Calculated properties

α-cristobalite SiO2(101) with 2.4 -OSi(CH3)3 nm⁻² and 2.4 OH nm⁻², etch step (*O)Si(CH3)3 + HF(g) + H2O(g) → (*O)SiF(CH3)2 + CH4(g) + H2O(g) (HF replacing CH3, with H2O as the proton's relay), simulation cell with a 1.63 nm² cross-section parallel to the surface
functional: transition-state theory on ωB97M-V//r2SCAN+rVV10 with a CCSD(T) cluster correction
remark: r2SCAN+rVV10 missed its lab check on barriers; a higher saddle may lie on the way
log10 of the rate constant of crossing the barrier in s⁻¹ (from the adsorbed state, 25 °C): -32.1
log10 of the rate constant of crossing the barrier in s⁻¹ (from the adsorbed state, 250 °C): -13.1
log10 of the rate constant of crossing the barrier in s⁻¹ (from the adsorbed state, 600 °C): -3.1

gaseous SeBr2, name: selenium dibromide
functional: binary-encounter-Bethe (BEB) theory on G0W0 levels//ωB97X-D3(BJ)
remark: not checked against measurements
electron-impact ionization rate coefficient (Maxwellian electrons, kT = 2 eV): 5.5e-16 m³/s
electron-impact ionization rate coefficient (Maxwellian electrons, kT = 3 eV): 4.1e-15 m³/s
electron-impact ionization rate coefficient (Maxwellian electrons, kT = 5 eV): 2.4e-14 m³/s
electron-impact ionization rate coefficient (Maxwellian electrons, kT = 10 eV): 1.1e-13 m³/s

amorphous InGaZnO4 with 6.9 OH per nm², band of the symmetric C-H stretch of CH3 bonded to C (2 modes per cell) at the reacting site before the step O-SiH2(NEt2)* + H2O → O-SiH2(OH)* + HNEt2 (earlier: SiH2(NEt2)2 binds at O-H and loses NEt2 as HNEt2), 1.2 nm² cell
functional: rev-vdW-DF2
remark: one small patch, and a learned potential made the glass
mean length of the stretching bonds: 1.102 Å

a shorted capacitor of wurtzite AlN (0001) between TiC(110) electrodes, 8 cation planes thick, rock-salt TiC strained to fit the film, single domain
functional: PBEsol with a finer k-mesh on r2SCAN+rVV10 geometries
remark: the same calculation in HSE06 missed its lab check; an electrode reconstructed; an interface reacted
electron barrier (interface that the polarization points away from): 2.22 eV
electron barrier (interface that the polarization points toward): 1.84 eV
hole barrier (interface that the polarization points away from): 1.98 eV
hole barrier (interface that the polarization points toward): 2.37 eV

aqueous conversion of [MoO3(C6H5O3)(OH)]²⁻ (distorted octahedral, singlet, ligand bound by 1 carbonyl O and 1 phenolic O) to [MoO3(C6H5O3)(OH)(H2O)]²⁻ (octahedral, singlet, ligand bound by 1 phenolic O), balanced by liquid water; ligand, in any protonation state: maltolate
functional: LC-ωPBE-D3(BJ)/SMD//B3LYP-D4 with no outer waters
remark: not checked against measurements
standard Gibbs energy change at 25 °C: 19.8 kJ/mol

gaseous Cr(CO)4(OH2), name: aquatetracarbonylchromium
functional: ωB97M-V without VV10//ωB97X-D3(BJ)
dipole moment: 7.15 D

SiHI2 adsorbed on the Si-terminated Mo3Si(110) surface pre-covered by 14.8 F nm⁻², 1.35 nm² of surface per periodic cell
functional: RPBE//rev-vdW-DF2
remark: the same calculation in rev-vdW-DF2 missed its lab check on clean surfaces; the surface itself rearranges; the layer rearranges into a higher form than its reference, and a lower one may exist; an adsorbed state may be short-lived; the layer has a lower arrangement that the search missed; may include a further rebuilding of the surface
change in adsorption energy from the clean surface (positive if weaker): 2.11 eV

β-ZrF4(100) + 1 ZrF4 unit, ligand transfer F* + TiCl4 → Cl* + TiFCl3, which hands Cl to the added Zr atom (originally bonded to 6 F; already with 2 Cl in place of as many F), simulation cell with a 1.54 nm² cross-section parallel to the surface
functional: r2SCAN+rVV10
zero-point correction to the adsorption energy before reaction: 0.03 eV